Crystal  Space group  Theory  Remark  Result
triclinic BaAg2SnSe3S  P1, no. 1  r2SCAN and r2SCAN+rVV10  signs depend on the cell's orientation  electrons' part of the Pockels coefficient (r43) 1.49 pm/V; electrons' part of the Pockels coefficient (r11) -1.65 pm/V; electrons' part of the Pockels coefficient (r53) 0.54 pm/V; electrons' part of the Pockels coefficient (r22) -0.88 pm/V; electrons' part of the Pockels coefficient (r32) 1.32 pm/V; electrons' part of the Pockels coefficient (r23) -0.55 pm/V
hexagonal sodium barium phosphide (NaBaP)  P-62m, no. 189  r2SCAN and r2SCAN+rVV10  signs depend on the cell's orientation  electrons' part of the Pockels coefficient (r11) -2.91 pm/V